Computed values

Crystal, Symmetry, Theory, Remark, Energy of mixing from AgBO2 and CuBO2 in the C2/c structure [meV/atom]
AgB2CuO4, C2, DFT-LDA, doubtful: it includes the strain energy of another functional's geometry, 27.10